{"formula": "dissociative attachment process e + RuCl2(NH2) → Cl + RuCl(NH2)⁻ in the gas phase", "xc": "PBE0-D3(BJ)//ωB97X-D3(BJ)", "remark": "not checked against measurements", "thermochemical threshold energy at 0 K [eV]": 1.41}
{"formula": "I-atom loss on electron ionization of gaseous GaClI (products: GaCl⁺ + I + 2 e⁻)", "xc": "r²SCAN-D4//ωB97X-D3(BJ)", "remark": "not checked against measurements", "thermochemical threshold energy at 0 K [eV]": 10.96}
{"formula": "fragmentation of an isolated SnCl(NH2)3 molecule into SnCl(NH2)2⁻ and NH2 upon electron attachment", "xc": "r²SCAN-D4//ωB97X-D3(BJ)", "remark": "not checked against measurements", "thermochemical threshold energy at 0 K [eV]": 0.18}
{"formula": "F⁻ production by DEA to gas-phase OsF2 with OsF as the neutral fragment", "xc": "PBE0-D3(BJ)//ωB97X-D3(BJ)", "remark": "not checked against measurements; includes a large, rough spin-orbit shift", "thermochemical threshold energy at 0 K [eV]": 2.01}
{"formula": "gas-phase reaction e + MoBr(CO)3 → Mo(CO)3 + Br⁺ + 2e", "xc": "B2GP-PLYP-D3(BJ)//ωB97X-D3(BJ)", "remark": "not checked against measurements", "thermochemical threshold energy at 0 K [eV]": 14.66}
{"formula": "gas-phase dissociative ionization e⁻ + IrCp(NMe3) → IrCp + NMe3⁺ + 2 e⁻", "xc": "B2GP-PLYP-D3(BJ)//ωB97X-D3(BJ)", "remark": "not checked against measurements", "thermochemical threshold energy at 0 K [eV]": 9.62}
{"formula": "gas-phase dissociative electron attachment e⁻ + YH(OEt)2 → YH(OEt)⁻ + OEt", "xc": "B2GP-PLYP-D3(BJ)//ωB97X-D3(BJ)", "remark": "not checked against measurements; a structure keeps a stray imaginary mode", "thermochemical threshold energy at 0 K [eV]": 4.17}
{"formula": "the gas-phase dissociative ionization e⁻ + Si(OMe)(OEt) → Si(OEt)⁺ + OCH3 + 2 e⁻", "xc": "ωB97M-V//ωB97X-D3(BJ)", "remark": "not checked against measurements", "thermochemical threshold energy at 0 K [eV]": 10.70}
{"formula": "gas-phase dissociative electron attachment e⁻ + PMe2 → PMe⁻ + CH3", "xc": "ωB97M-V//ωB97X-D3(BJ)", "remark": "not checked against measurements", "thermochemical threshold energy at 0 K [eV]": 2.32}
{"formula": "gas-phase dissociative electron attachment e⁻ + GeMeCl2 → GeMeCl + Cl⁻", "xc": "ωB97M-V//ωB97X-D3(BJ)", "remark": "not checked against measurements", "thermochemical threshold energy at 0 K [eV]": -1.02}
{"formula": "gas-phase dissociative ionization e⁻ + GaMePh → GaMe⁺ + Ph + 2 e⁻", "xc": "PBE0-D3(BJ)//ωB97X-D3(BJ)", "remark": "not checked against measurements", "thermochemical threshold energy at 0 K [eV]": 9.60}
{"formula": "gas-phase ion-pair formation e⁻ + GaMe3(AsH3) → GaMe2(AsH3)⁺ + CH3⁻ + e⁻", "xc": "B2GP-PLYP-D3(BJ)//ωB97X-D3(BJ)", "remark": "not checked against measurements", "thermochemical threshold energy at 0 K [eV]": 8.47}
{"formula": "gas-phase dissociative electron attachment e⁻ + InBr3(NHMe2) → InBr3⁻ + HNMe2", "xc": "r²SCAN-D4//ωB97X-D3(BJ)", "remark": "not checked against measurements", "thermochemical threshold energy at 0 K [eV]": -1.12}
{"formula": "the gas-phase dissociative electron attachment e⁻ + Ge(OH)4 → Ge(OH)3 + OH⁻", "xc": "CCSD(T)//ωB97X-D3(BJ)", "remark": "not checked against measurements", "thermochemical threshold energy at 0 K [eV]": 2.83}
{"formula": "gas-phase dissociative ionization e⁻ + HfMe(NMe2)2 → HfMe(NMe2) + NMe2⁺ + 2 e⁻", "xc": "r²SCAN-D4//ωB97X-D3(BJ)", "remark": "not checked against measurements; the spin-orbit correction may lower a closed shell slightly too much; a ground state's spin is unsure; the ion is taken intact, though it has a lower isomer", "thermochemical threshold energy at 0 K [eV]": 12.54}
{"formula": "process CuH(g) + e⁻ → Cu⁺(g) + H(g) + 2e⁻", "xc": "CCSD(T)//ωB97X-D3(BJ)", "remark": "not checked against measurements", "thermochemical threshold energy at 0 K [eV]": 10.48}
{"formula": "gas-phase dissociative electron attachment e⁻ + RhCp(NH3) → RhCp⁻ + NH3", "xc": "ωB97M-V//ωB97X-D3(BJ)", "remark": "not checked against measurements", "thermochemical threshold energy at 0 K [eV]": 0.48}
{"formula": "the gas-phase dissociative ionization e⁻ + Ni(PF3)4 → Ni(PF3)3⁺ + PF3 + 2 e⁻", "xc": "B2GP-PLYP-D3(BJ)//ωB97X-D3(BJ)", "remark": "not checked against measurements; the double hybrid and the other functionals disagree", "thermochemical threshold energy at 0 K [eV]": 11.37}
{"formula": "gas-phase dissociative ionization e⁻ + cyclohexene → C6H9 (SMILES [CH]1C=CCCC1) + H⁺ + 2 e⁻", "xc": "r²SCAN-D4//ωB97X-D3(BJ)", "thermochemical threshold energy at 0 K [eV]": 16.85}
{"formula": "the gas-phase dissociative electron attachment e⁻ + AlHBr2 → AlBr2 + H⁻", "xc": "r²SCAN-D4//ωB97X-D3(BJ)", "remark": "not checked against measurements", "thermochemical threshold energy at 0 K [eV]": 2.63}
{"formula": "F⁻ production by DEA to gas-phase MoO2FCl with MoO2Cl as the neutral fragment", "xc": "CCSD(T)//ωB97X-D3(BJ)", "remark": "not checked against measurements; some of this molecule's thresholds have a large triples correction", "thermochemical threshold energy at 0 K [eV]": 2.20}
{"formula": "Cl-atom loss on electron ionization of gaseous CHFClBr (products: CHFBr⁺ + Cl + 2 e⁻)", "xc": "r²SCAN-D4//ωB97X-D3(BJ)", "thermochemical threshold energy at 0 K [eV]": 11.70}
{"formula": "gas-phase dissociative ionization e⁻ + SiMeF2 → SiMeF⁺ + F + 2 e⁻", "xc": "CCSD(T)//ωB97X-D3(BJ)", "remark": "not checked against measurements", "thermochemical threshold energy at 0 K [eV]": 14.03}
{"formula": "gas-phase dissociative ionization e⁻ + HiPr-fmd → CH3CHNHCHNCH(CH3)2⁺ + CH3 + 2 e⁻", "case": "parent molecule: N,N'-diisopropylformamidine", "xc": "r²SCAN-D4//ωB97X-D3(BJ)", "thermochemical threshold energy at 0 K [eV]": 8.94}